Task: estimate the LDA result for tetragonal BiHf2KO6 (#123).
Answer: computed smallest valence-to-conduction band gap at the same k-point 2.696 eV